Calculations on Cr2Te3 (P-31c) with r2SCAN meta-GGA yield a r²SCAN-calculated μ_0M_s of 0.55 T, a self-consistent r2SCAN anisotropy field of 4.6 T, an upper bound on (BH)_max from self-consistent r2SCAN of 60 kJ/m³ and a self-consistent magnetic hardness factor κ at the r2SCAN level of 2.06. Calculations on Cr2Se3 (P-31c) with r2SCAN meta-GGA yield a r²SCAN-calculated μ_0M_s of 0.68 T. With r2SCAN meta-GGA, we obtain for Pt4CoFe2Mn (P4/mmm) a r²SCAN-calculated μ_0M_s of 0.56 T, a self-consistent r2SCAN anisotropy field of -18.4 T, an upper bound on (BH)_max from self-consistent r2SCAN of 0 kJ/m³ and a self-consistent magnetic hardness factor κ at the r2SCAN level of 0.00. Calculations on Co5Fe3 (P4/mmm) with r2SCAN meta-GGA yield a r²SCAN-calculated μ_0M_s of 2.33 T. Calculations on SnCr3S8 (R-3m) with r2SCAN meta-GGA yield a r²SCAN-calculated μ_0M_s of 0.31 T. With r2SCAN meta-GGA, we obtain for trirutile WCr2O6 a r²SCAN-calculated μ_0M_s of 0.00 T. With r2SCAN meta-GGA, we obtain for OsCr2KO6 (P6_322) a r²SCAN-calculated μ_0M_s of 0.00 T. With r2SCAN meta-GGA, we obtain for C15 YFe2 (Fd-3m) a r²SCAN-calculated μ_0M_s of 0.86 T. With r2SCAN meta-GGA, we obtain for Al2Mn5W (P4/mmm) a r²SCAN-calculated μ_0M_s of 0.00 T. With r2SCAN meta-GGA, we obtain for CoFe2Si (P4/nmm) a r²SCAN-calculated μ_0M_s of 1.51 T. With r2SCAN meta-GGA, we obtain for FeTe (P63/mmc) a r²SCAN-calculated μ_0M_s of 0.00 T. Calculations on GaMn5Se8 (F-43m) with r2SCAN meta-GGA yield a r²SCAN-calculated μ_0M_s of 0.45 T. With r2SCAN meta-GGA, we obtain for Pt3Co4Sb (R-3m) a r²SCAN-calculated μ_0M_s of 0.02 T. With r2SCAN meta-GGA, we obtain for CrPoI (F-43m) a r²SCAN-calculated μ_0M_s of 0.00 T. With r2SCAN meta-GGA, we obtain for Sn4FeTa (P4/nbm) a r²SCAN-calculated μ_0M_s of 0.00 T. With r2SCAN meta-GGA, we obtain for D019 Fe3Ge (P6_3/mmc) a r²SCAN-calculated μ_0M_s of 1.82 T, a self-consistent r2SCAN anisotropy field of -1.5 T, an upper bound on (BH)_max from self-consistent r2SCAN of 0 kJ/m³ and a self-consistent magnetic hardness factor κ at the r2SCAN level of 0.00. Calculations on NiCoFe2 (P4/mmm) with r2SCAN meta-GGA yield a r²SCAN-calculated μ_0M_s of 2.18 T. Calculations on L10 AlMn with r2SCAN meta-GGA yield a r²SCAN-calculated μ_0M_s of 0.00 T. Calculations on Pb2Mn11As6 (P4mm) with r2SCAN meta-GGA yield a r²SCAN-calculated μ_0M_s of 0.13 T. With r2SCAN meta-GGA, we obtain for IrFe (P4/nmm) a r²SCAN-calculated μ_0M_s of 0.00 T. Calculations on La3Mn2PN4 (P4/mmm) with r2SCAN meta-GGA yield a r²SCAN-calculated μ_0M_s of 0.00 T. Calculations on Al3FeHf2 (P6_3/mmc) with r2SCAN meta-GGA yield a r²SCAN-calculated μ_0M_s of 0.00 T. Calculations on FeNi4 (I4/m) with r2SCAN meta-GGA yield a r²SCAN-calculated μ_0M_s of 1.26 T, a self-consistent r2SCAN anisotropy field of 1.0 T, an upper bound on (BH)_max from self-consistent r2SCAN of 316 kJ/m³ and a self-consistent magnetic hardness factor κ at the r2SCAN level of 0.62. With r2SCAN meta-GGA, we obtain for OsCr2RbO6 (P6_322) a r²SCAN-calculated μ_0M_s of 0.00 T. Calculations on Li2MnSn3O8 (R-3m) with r2SCAN meta-GGA yield a r²SCAN-calculated μ_0M_s of 0.00 T. With r2SCAN meta-GGA, we obtain for CuMn3Po4 (P-42m) a r²SCAN-calculated μ_0M_s of 0.19 T. With r2SCAN meta-GGA, we obtain for FeCoPt2 (P4/mmm) a r²SCAN-calculated μ_0M_s of 1.27 T, a self-consistent r2SCAN anisotropy field of 15.3 T, an upper bound on (BH)_max from self-consistent r2SCAN of 321 kJ/m³ and a self-consistent magnetic hardness factor κ at the r2SCAN level of 2.45.